Relaxed structures from a DFT study of interstitial He at the 1/2⟨110⟩ edge dislocation in Al (Fm-3m)

They can include metastable forms and reference structures, such as a clean host or a free molecule. Learned potentials proposed many of the starting structures, and made any amorphous part.

The defect in the dipole's cell (Al744He), relaxed in PBEsol with the first 504 atoms held:
745
Lattice="44.2214 0 0 0.0733 27.8419 2.4589 0 0 9.8355" pbc="T T T"
Al 5.705 1.381 0.748
Al 17.616 1.38 0.744
Al 8.663 1.494 0.717
Al 11.652 1.538 0.703
Al 14.649 1.497 0.713
Al 23.516 1.069 0.798
Al 44.054 1.094 0.795
Al 2.763 1.239 0.775
Al 20.571 1.227 0.774
Al 29.549 7.71 0.784
Al 32.38 7.662 0.786
Al 35.214 7.672 0.785
Al 38.047 7.735 0.78
Al 26.724 7.805 0.781
Al 40.875 7.838 0.775
Al 23.913 7.932 0.781
Al 43.688 7.966 0.775
Al 2.254 8.104 0.787
Al 21.132 8.079 0.795
Al 18.395 8.247 0.841
Al 4.997 8.258 0.827
Al 7.69 8.405 0.917
Al 15.707 8.394 0.939
Al 10.361 8.413 1.019
Al 13.035 8.398 1.031
Al 7.086 3.719 1.524
Al 16.238 3.718 1.517
Al 10.112 3.793 1.476
Al 13.195 3.79 1.47
Al 39.597 3.172 1.621
Al 25.085 3.265 1.61
Al 42.499 3.298 1.605
Al 1.188 3.435 1.587
Al 22.164 3.411 1.589
Al 4.118 3.578 1.564
Al 19.221 3.568 1.561
Al 30.992 10.008 1.591
Al 33.796 9.988 1.591
Al 36.602 10.023 1.591
Al 28.193 10.083 1.593
Al 39.405 10.11 1.591
Al 25.406 10.202 1.598
Al 42.198 10.234 1.595
Al 0.751 10.38 1.605
Al 22.637 10.352 1.61
Al 3.505 10.539 1.625
Al 19.889 10.521 1.634
Al 0.529 17.454 1.637
Al 3.306 17.599 1.646
Al 20.097 17.596 1.641
Al 6.101 17.719 1.649
Al 17.312 17.719 1.646
Al 8.904 17.8 1.65
Al 11.71 17.828 1.65
Al 14.514 17.8 1.649
Al 6.241 10.697 1.658
Al 17.155 10.689 1.668
Al 8.977 10.79 1.696
Al 11.7 10.8 1.716
Al 14.421 10.78 1.704
Al 11.655 6.036 2.095
Al 8.524 6.027 2.199
Al 14.783 6.018 2.173
Al 5.454 5.922 2.335
Al 17.883 5.912 2.322
Al 32.364 5.342 2.441
Al 29.497 5.393 2.436
Al 35.23 5.352 2.439
Al 38.097 5.42 2.431
Al 26.625 5.492 2.425
Al 40.967 5.527 2.42
Al 23.745 5.62 2.411
Al 43.842 5.652 2.407
Al 2.512 5.784 2.388
Al 20.845 5.761 2.386
Al 40.745 12.508 2.413
Al 24.095 12.63 2.425
Al 43.51 12.657 2.426
Al 2.047 12.819 2.445
Al 21.346 12.799 2.448
Al 1.468 26.739 2.443
Al 22.008 26.727 2.445
Al 4.394 26.88 2.424
Al 19.069 26.879 2.423
Al 7.321 27.003 2.404
Al 16.133 27.007 2.401
Al 4.802 12.976 2.467
Al 18.598 12.964 2.473
Al 7.563 13.094 2.491
Al 10.326 13.146 2.512
Al 13.083 13.143 2.515
Al 15.841 13.085 2.497
Al 1.818 19.867 2.466
Al 4.633 19.992 2.464
Al 18.784 19.995 2.46
Al 7.463 20.091 2.46
Al 10.297 20.148 2.455
Al 13.13 20.15 2.454
Al 15.961 20.096 2.456
Al 22.045 1.147 3.245
Al 1.297 1.166 3.244
Al 4.233 1.311 3.221
Al 19.095 1.305 3.219
Al 7.181 1.444 3.191
Al 16.135 1.446 3.186
Al 10.153 1.526 3.166
Al 13.155 1.528 3.164
Al 30.964 7.679 3.245
Al 33.797 7.66 3.245
Al 36.631 7.697 3.241
Al 28.135 7.753 3.241
Al 39.463 7.782 3.236
Al 25.316 7.866 3.239
Al 42.284 7.9 3.233
Al 0.865 8.034 3.237
Al 22.517 8.003 3.244
Al 42.077 14.936 3.246
Al 42.591 1.023 3.263
Al 3.632 8.179 3.261
Al 19.757 8.16 3.271
Al 6.349 8.34 3.325
Al 17.047 8.333 3.343
Al 0.611 15.098 3.266
Al 22.78 15.08 3.26
Al 20.027 15.244 3.281
Al 3.373 15.255 3.282
Al 6.145 15.385 3.292
Al 17.263 15.379 3.293
Al 8.927 15.467 3.3
Al 11.709 15.494 3.305
Al 14.488 15.464 3.302
Al 0.233 22.114 3.297
Al 3.112 22.243 3.283
Al 20.329 22.245 3.282
Al 5.983 22.359 3.272
Al 8.851 22.444 3.263
Al 14.583 22.448 3.261
Al 17.453 22.364 3.269
Al 11.717 22.477 3.258
Al 9.027 8.428 3.433
Al 11.697 8.394 3.499
Al 14.37 8.41 3.452
Al 11.652 3.796 3.923
Al 2.65 3.506 4.036
Al 20.697 3.488 4.035
Al 17.735 3.647 4
Al 5.596 3.651 4.005
Al 8.59 3.769 3.958
Al 14.726 3.768 3.95
Al 32.394 9.991 4.05
Al 35.199 9.999 4.049
Al 38.005 10.061 4.05
Al 41.047 3.233 4.072
Al 23.627 3.337 4.059
Al 43.952 3.366 4.055
Al 29.592 10.04 4.051
Al 26.798 10.138 4.054
Al 40.803 10.168 4.051
Al 24.019 10.274 4.062
Al 43.587 10.305 4.057
Al 21.261 10.434 4.079
Al 2.13 10.458 4.072
Al 4.874 10.62 4.099
Al 18.521 10.609 4.109
Al 15.787 10.747 4.146
Al 7.609 10.757 4.136
Al 43.371 17.377 4.088
Al 1.915 17.529 4.102
Al 21.483 17.522 4.095
Al 4.702 17.663 4.107
Al 18.706 17.662 4.103
Al 7.502 17.765 4.108
Al 10.307 17.821 4.109
Al 13.113 17.821 4.108
Al 15.914 17.766 4.107
Al 1.567 24.467 4.101
Al 4.472 24.598 4.084
Al 18.979 24.6 4.082
Al 7.372 24.71 4.068
Al 16.072 24.715 4.065
Al 10.271 24.779 4.057
Al 13.17 24.782 4.056
Al 10.341 10.801 4.169
Al 13.059 10.794 4.173
Al 10.096 6.039 4.586
Al 13.213 6.032 4.57
Al 6.968 5.985 4.738
Al 16.353 5.978 4.715
Al 19.376 5.836 4.822
Al 3.973 5.853 4.828
Al 11.724 27.094 4.846
Al 33.797 5.339 4.899
Al 28.062 5.438 4.89
Al 30.931 5.361 4.898
Al 36.663 5.38 4.894
Al 39.532 5.47 4.885
Al 25.187 5.554 4.878
Al 42.403 5.588 4.873
Al 1.063 5.718 4.858
Al 22.299 5.689 4.859
Al 25.473 12.552 4.875
Al 42.129 12.58 4.878
Al 0.669 12.738 4.894
Al 22.72 12.714 4.894
Al 3.424 12.899 4.914
Al 19.973 12.884 4.919
Al 6.181 13.042 4.938
Al 17.221 13.032 4.944
Al 0.419 19.799 4.922
Al 3.223 19.931 4.925
Al 20.191 19.933 4.919
Al 6.047 20.046 4.921
Al 17.374 20.05 4.917
Al 8.88 20.126 4.916
Al 14.546 20.129 4.914
Al 11.713 20.156 4.913
Al 44.226 26.667 4.911
Al 2.931 26.811 4.892
Al 20.538 26.804 4.893
Al 5.857 26.946 4.872
Al 17.601 26.947 4.871
Al 8.787 27.05 4.854
Al 14.664 27.054 4.852
Al 8.945 13.128 4.961
Al 14.462 13.121 4.967
Al 11.705 13.151 4.976
Al 8.663 1.494 5.635
Al 11.652 1.538 5.621
Al 14.649 1.497 5.631
Al 23.516 1.069 5.716
Al 44.054 1.094 5.713
Al 2.763 1.239 5.692
Al 20.571 1.227 5.692
Al 5.705 1.381 5.666
Al 17.616 1.38 5.662
Al 29.549 7.71 5.702
Al 32.38 7.662 5.704
Al 35.214 7.672 5.702
Al 38.047 7.735 5.698
Al 26.724 7.805 5.698
Al 40.875 7.838 5.693
Al 23.913 7.932 5.698
Al 43.688 7.966 5.693
Al 2.254 8.104 5.704
Al 21.132 8.079 5.712
Al 4.997 8.258 5.745
Al 43.454 15.017 5.716
Al 1.99 15.178 5.734
Al 21.405 15.164 5.73
Al 4.758 15.325 5.746
Al 18.647 15.317 5.747
Al 1.674 22.179 5.749
Al 4.548 22.304 5.736
Al 18.89 22.308 5.734
Al 7.418 22.407 5.726
Al 16.018 22.412 5.723
Al 10.284 22.468 5.719
Al 13.15 22.47 5.718
Al 18.395 8.247 5.759
Al 7.69 8.405 5.835
Al 7.536 15.433 5.756
Al 15.876 15.428 5.757
Al 10.318 15.488 5.762
Al 13.099 15.486 5.763
Al 10.361 8.413 5.937
Al 13.035 8.397 5.948
Al 15.707 8.394 5.856
Al 7.086 3.719 6.442
Al 16.238 3.718 6.435
Al 10.112 3.792 6.393
Al 13.195 3.789 6.388
Al 39.597 3.172 6.539
Al 25.085 3.265 6.528
Al 42.499 3.298 6.522
Al 1.188 3.435 6.505
Al 22.164 3.411 6.507
Al 4.118 3.578 6.481
Al 19.221 3.568 6.479
Al 30.992 10.008 6.509
Al 33.796 9.988 6.508
Al 36.602 10.023 6.508
Al 28.193 10.083 6.511
Al 39.405 10.11 6.509
Al 25.406 10.202 6.516
Al 42.198 10.234 6.512
Al 0.751 10.38 6.522
Al 22.637 10.352 6.528
Al 3.505 10.539 6.543
Al 20.435 24.532 6.55
Al 5.922 24.658 6.534
Al 17.525 24.662 6.532
Al 8.822 24.752 6.52
Al 11.72 24.79 6.514
Al 14.621 24.756 6.518
Al 19.889 10.521 6.552
Al 6.241 10.697 6.576
Al 17.155 10.689 6.586
Al 8.977 10.79 6.614
Al 11.7 10.8 6.634
Al 14.421 10.78 6.622
Al 0.529 17.454 6.555
Al 3.306 17.599 6.564
Al 20.097 17.596 6.559
Al 6.101 17.719 6.567
Al 17.312 17.719 6.564
Al 8.904 17.8 6.567
Al 11.71 17.828 6.567
Al 14.514 17.8 6.566
Al 0.112 24.398 6.568
Al 3.02 24.534 6.551
Al 11.655 6.036 7.013
Al 8.525 6.027 7.116
Al 14.782 6.018 7.09
Al 17.883 5.912 7.24
Al 38.097 5.42 7.349
Al 26.625 5.492 7.343
Al 40.967 5.527 7.338
Al 23.745 5.62 7.328
Al 43.842 5.652 7.325
Al 2.512 5.784 7.306
Al 20.845 5.761 7.304
Al 5.454 5.922 7.253
Al 40.745 12.508 7.331
Al 24.095 12.63 7.343
Al 43.51 12.657 7.344
Al 4.394 26.88 7.342
Al 19.069 26.879 7.341
Al 7.321 27.003 7.321
Al 16.133 27.007 7.319
Al 10.255 27.081 7.307
Al 13.195 27.084 7.307
Al 32.364 5.342 7.358
Al 29.497 5.393 7.354
Al 35.23 5.352 7.356
Al 2.047 12.819 7.362
Al 21.346 12.799 7.365
Al 4.802 12.976 7.385
Al 18.598 12.964 7.391
Al 7.563 13.094 7.408
Al 10.326 13.146 7.43
Al 13.083 13.143 7.433
Al 15.841 13.085 7.415
Al 1.818 19.867 7.383
Al 4.633 19.992 7.382
Al 18.784 19.995 7.377
Al 7.463 20.091 7.377
Al 10.297 20.148 7.373
Al 13.13 20.15 7.372
Al 15.961 20.096 7.374
Al 1.468 26.739 7.361
Al 22.008 26.727 7.363
Al 4.233 1.311 8.139
Al 19.095 1.305 8.136
Al 7.181 1.444 8.108
Al 16.135 1.446 8.104
Al 10.153 1.526 8.083
Al 13.154 1.528 8.081
Al 42.591 1.023 8.18
Al 22.045 1.147 8.163
Al 1.297 1.166 8.161
Al 30.964 7.68 8.162
Al 33.797 7.66 8.162
Al 36.631 7.697 8.159
Al 28.135 7.753 8.158
Al 39.463 7.782 8.153
Al 25.316 7.866 8.156
Al 42.284 7.9 8.15
Al 0.865 8.034 8.155
Al 22.518 8.003 8.161
Al 3.632 8.179 8.178
Al 19.757 8.159 8.188
Al 6.349 8.34 8.242
Al 42.077 14.936 8.164
Al 0.611 15.098 8.184
Al 22.78 15.08 8.178
Al 20.027 15.244 8.198
Al 3.373 15.255 8.199
Al 6.145 15.385 8.21
Al 17.263 15.379 8.211
Al 8.927 15.467 8.218
Al 11.709 15.494 8.223
Al 14.488 15.464 8.22
Al 0.233 22.114 8.215
Al 3.112 22.243 8.201
Al 20.329 22.245 8.2
Al 5.983 22.359 8.19
Al 8.851 22.444 8.18
Al 14.583 22.448 8.178
Al 17.453 22.364 8.187
Al 11.717 22.477 8.176
Al 17.047 8.334 8.26
Al 9.026 8.428 8.35
Al 11.697 8.394 8.416
Al 14.37 8.41 8.369
Al 11.652 3.796 8.841
Al 17.735 3.647 8.917
Al 5.597 3.651 8.922
Al 8.59 3.769 8.875
Al 14.726 3.768 8.867
Al 41.047 3.233 8.989
Al 23.627 3.337 8.976
Al 43.952 3.366 8.972
Al 2.649 3.506 8.953
Al 20.697 3.488 8.953
Al 29.592 10.04 8.968
Al 32.394 9.991 8.967
Al 35.199 9.999 8.967
Al 26.798 10.138 8.971
Al 38.005 10.061 8.967
Al 40.803 10.168 8.969
Al 24.019 10.274 8.979
Al 43.587 10.305 8.975
Al 21.261 10.434 8.996
Al 2.13 10.458 8.99
Al 4.874 10.62 9.017
Al 18.522 10.609 9.026
Al 43.371 17.377 9.005
Al 1.915 17.529 9.019
Al 21.483 17.522 9.012
Al 4.702 17.663 9.024
Al 18.706 17.662 9.021
Al 7.502 17.765 9.025
Al 10.307 17.821 9.026
Al 13.113 17.821 9.025
Al 15.914 17.766 9.024
Al 1.567 24.467 9.018
Al 4.472 24.598 9.001
Al 18.979 24.6 8.999
Al 7.372 24.71 8.985
Al 16.072 24.715 8.983
Al 10.271 24.779 8.975
Al 13.17 24.782 8.974
Al 15.787 10.747 9.063
Al 7.609 10.757 9.053
Al 10.341 10.801 9.086
Al 13.059 10.794 9.09
Al 10.095 6.039 9.503
Al 13.213 6.032 9.488
Al 16.352 5.978 9.631
Al 19.376 5.836 9.739
Al 3.973 5.853 9.745
Al 6.968 5.985 9.654
Al 33.797 5.339 9.816
Al 28.062 5.438 9.807
Al 30.931 5.361 9.815
Al 36.663 5.38 9.811
Al 39.532 5.47 9.802
Al 25.187 5.554 9.795
Al 42.403 5.588 9.79
Al 1.063 5.718 9.775
Al 22.299 5.689 9.777
Al 25.473 12.552 9.792
Al 42.129 12.58 9.795
Al 0.669 12.738 9.811
Al 22.72 12.714 9.812
Al 3.424 12.899 9.832
Al 19.973 12.884 9.837
Al 0.419 19.799 9.839
Al 3.223 19.932 9.842
Al 20.191 19.933 9.836
Al 6.047 20.046 9.838
Al 17.374 20.05 9.834
Al 8.88 20.126 9.833
Al 14.546 20.129 9.831
Al 11.713 20.156 9.83
Al 44.226 26.667 9.828
Al 2.931 26.811 9.81
Al 20.538 26.804 9.81
Al 5.857 26.946 9.79
Al 17.601 26.948 9.788
Al 8.787 27.05 9.771
Al 11.724 27.094 9.764
Al 14.664 27.054 9.77
Al 6.181 13.042 9.855
Al 17.221 13.032 9.861
Al 8.945 13.128 9.878
Al 14.462 13.122 9.884
Al 11.705 13.151 9.893
Al 43.454 15.017 10.633
Al 21.405 15.164 10.648
Al 7.418 22.407 10.643
Al 16.018 22.412 10.64
Al 10.284 22.468 10.636
Al 13.15 22.47 10.635
Al 1.99 15.178 10.651
Al 4.758 15.325 10.664
Al 18.647 15.317 10.664
Al 7.536 15.433 10.673
Al 15.876 15.428 10.674
Al 10.318 15.488 10.68
Al 13.099 15.486 10.681
Al 1.674 22.179 10.666
Al 4.548 22.304 10.654
Al 18.89 22.308 10.651
Al 17.525 24.662 11.449
Al 8.822 24.751 11.437
Al 11.72 24.79 11.431
Al 14.621 24.756 11.435
Al 0.112 24.398 11.485
Al 3.02 24.534 11.468
Al 20.435 24.532 11.468
Al 5.922 24.658 11.452
Al 10.255 27.081 12.225
Al 13.195 27.084 12.224
Al 32.324 0.704 0.841
Al 35.254 0.715 0.833
Al 29.384 0.807 0.828
Al 38.189 0.828 0.816
Al 26.443 0.939 0.814
Al 41.129 0.964 0.809
Al 30.904 3.047 1.633
Al 33.796 3.012 1.638
Al 27.998 3.146 1.622
Al 36.689 3.066 1.629
Al 31.065 16.995 1.572
Al 33.798 16.953 1.558
Al 36.531 17.01 1.571
Al 28.339 17.122 1.599
Al 39.261 17.146 1.598
Al 25.608 17.279 1.618
Al 41.997 17.297 1.62
Al 22.863 17.441 1.632
Al 32.452 19.307 2.34
Al 35.11 19.298 2.34
Al 32.402 12.313 2.404
Al 35.19 12.32 2.403
Al 29.62 12.371 2.407
Al 37.973 12.389 2.406
Al 26.851 12.482 2.413
Al 29.798 19.399 2.392
Al 37.79 19.425 2.389
Al 27.103 19.56 2.434
Al 40.504 19.578 2.434
Al 24.366 19.715 2.456
Al 43.251 19.725 2.458
Al 21.589 19.86 2.461
Al 33.85 26.225 2.511
Al 30.845 26.307 2.502
Al 36.861 26.325 2.477
Al 27.87 26.454 2.49
Al 39.835 26.48 2.471
Al 24.931 26.586 2.465
Al 42.769 26.609 2.458
Al 33.795 14.632 3.212
Al 31.034 14.669 3.216
Al 36.564 14.678 3.218
Al 28.271 14.766 3.227
Al 39.324 14.79 3.231
Al 25.525 14.915 3.246
Al 30.858 0.741 3.299
Al 33.79 0.677 3.303
Al 36.72 0.759 3.284
Al 27.91 0.87 3.281
Al 39.657 0.892 3.27
Al 24.976 1.006 3.267
Al 38.729 21.851 3.305
Al 26.057 21.971 3.318
Al 41.607 21.987 3.297
Al 23.181 22.107 3.296
Al 28.966 21.83 3.379
Al 35.415 21.738 3.57
Al 32.166 21.727 3.68
Al 29.699 17.038 4.047
Al 32.437 16.974 4.023
Al 35.16 16.972 4.028
Al 37.894 17.071 4.045
Al 32.353 3.015 4.096
Al 35.24 3.025 4.093
Al 29.452 3.088 4.086
Al 38.14 3.115 4.083
Al 26.541 3.208 4.075
Al 26.974 17.199 4.069
Al 40.627 17.22 4.069
Al 24.238 17.36 4.085
Al 36.986 24.035 4.116
Al 39.97 24.211 4.12
Al 24.786 24.322 4.119
Al 42.886 24.339 4.11
Al 21.88 24.463 4.102
Al 33.838 23.945 4.222
Al 30.669 24.036 4.184
Al 27.708 24.189 4.154
Al 31.125 19.33 4.814
Al 33.788 19.394 4.751
Al 36.446 19.362 4.8
Al 31.01 12.335 4.865
Al 33.797 12.309 4.862
Al 36.583 12.348 4.863
Al 28.234 12.421 4.868
Al 39.362 12.445 4.868
Al 28.458 19.481 4.874
Al 39.134 19.51 4.87
Al 25.742 19.641 4.908
Al 41.867 19.655 4.907
Al 22.983 19.788 4.919
Al 35.364 26.249 4.946
Al 38.343 26.391 4.927
Al 26.398 26.52 4.934
Al 41.301 26.542 4.92
Al 23.465 26.657 4.915
Al 32.345 26.24 4.965
Al 29.355 26.379 4.954
Al 29.387 0.8 5.747
Al 38.189 0.824 5.735
Al 26.445 0.937 5.732
Al 41.127 0.962 5.724
Al 32.412 14.635 5.67
Al 35.182 14.644 5.671
Al 29.649 14.707 5.68
Al 37.947 14.728 5.681
Al 26.898 14.838 5.696
Al 40.701 14.862 5.699
Al 24.153 14.996 5.713
Al 37.286 21.79 5.724
Al 40.181 21.926 5.743
Al 43.046 22.048 5.748
Al 21.751 22.175 5.746
Al 32.332 0.687 5.755
Al 35.247 0.698 5.75
Al 27.505 21.906 5.791
Al 24.614 22.038 5.76
Al 30.444 21.774 5.86
Al 33.844 21.743 6.15
Al 30.907 3.041 6.549
Al 27.997 3.144 6.539
Al 36.687 3.062 6.545
Al 31.066 16.989 6.49
Al 33.798 16.955 6.467
Al 36.533 17.013 6.494
Al 28.338 17.123 6.518
Al 39.259 17.149 6.515
Al 25.608 17.282 6.537
Al 41.996 17.3 6.537
Al 22.863 17.441 6.55
Al 33.796 3.011 6.554
Al 32.219 23.957 6.625
Al 35.485 23.973 6.592
Al 29.197 24.122 6.632
Al 38.494 24.145 6.583
Al 26.245 24.255 6.59
Al 41.436 24.278 6.571
Al 23.333 24.39 6.569
Al 32.476 19.316 7.215
Al 35.106 19.315 7.22
Al 32.402 12.314 7.321
Al 35.189 12.32 7.321
Al 29.619 12.369 7.326
Al 37.973 12.39 7.325
Al 26.852 12.484 7.33
Al 29.815 19.411 7.306
Al 37.775 19.445 7.298
Al 40.488 19.589 7.35
Al 27.116 19.569 7.354
Al 24.372 19.716 7.374
Al 43.247 19.724 7.372
Al 21.591 19.86 7.378
Al 33.856 26.166 7.424
Al 30.854 26.291 7.433
Al 36.86 26.313 7.404
Al 27.871 26.448 7.403
Al 39.833 26.474 7.381
Al 24.932 26.586 7.382
Al 42.769 26.607 7.375
Al 33.797 14.633 8.127
Al 31.029 14.662 8.134
Al 36.565 14.678 8.134
Al 28.273 14.771 8.147
Al 39.325 14.789 8.149
Al 35.908 21.724 8.137
Al 30.866 0.731 8.205
Al 33.791 0.685 8.212
Al 36.712 0.753 8.195
Al 27.915 0.868 8.197
Al 39.66 0.897 8.189
Al 24.979 1.005 8.184
Al 25.526 14.915 8.163
Al 38.778 21.865 8.182
Al 26.046 21.974 8.231
Al 41.626 21.986 8.2
Al 23.179 22.106 8.211
Al 31.899 21.72 8.286
Al 28.931 21.842 8.26
Al 32.426 16.962 8.933
Al 35.166 16.975 8.941
Al 32.351 3.018 9.013
Al 35.24 3.029 9.01
Al 29.455 3.089 9.003
Al 38.137 3.114 8.999
Al 26.541 3.207 8.992
Al 29.702 17.055 8.964
Al 37.899 17.074 8.96
Al 26.975 17.201 8.986
Al 40.629 17.219 8.985
Al 24.237 17.36 9.002
Al 39.981 24.213 9.036
Al 24.783 24.324 9.038
Al 42.889 24.341 9.029
Al 21.88 24.463 9.019
Al 33.881 23.765 9.071
Al 30.731 24.026 9.144
Al 37.01 24.059 9.088
Al 27.713 24.189 9.065
Al 33.781 19.292 9.667
Al 31.146 19.365 9.729
Al 36.459 19.359 9.729
Al 31.01 12.333 9.782
Al 33.796 12.309 9.779
Al 36.583 12.348 9.783
Al 28.234 12.421 9.787
Al 39.363 12.444 9.786
Al 28.464 19.486 9.791
Al 39.146 19.508 9.786
Al 25.744 19.642 9.823
Al 41.875 19.652 9.82
Al 22.982 19.787 9.836
Al 38.355 26.401 9.85
Al 41.301 26.543 9.838
Al 23.466 26.658 9.832
Al 32.383 26.208 9.872
Al 35.337 26.211 9.863
Al 29.356 26.371 9.873
Al 26.397 26.519 9.85
Al 32.413 14.638 10.588
Al 35.181 14.65 10.588
Al 29.649 14.709 10.598
Al 37.947 14.729 10.601
Al 26.897 14.838 10.612
Al 40.702 14.861 10.615
Al 24.153 14.996 10.63
Al 34.914 21.573 10.633
Al 37.53 21.762 10.663
Al 27.454 21.904 10.706
Al 40.268 21.921 10.663
Al 24.6 22.038 10.681
Al 43.062 22.049 10.673
Al 21.747 22.174 10.664
He 32.735 21.634 10.834
Al 30.261 21.75 10.765
Al 38.51 24.154 11.518
Al 26.241 24.257 11.508
Al 41.438 24.283 11.495
Al 23.33 24.392 11.487
Al 32.22 23.997 11.625
Al 35.419 24.002 11.594
Al 29.172 24.127 11.552
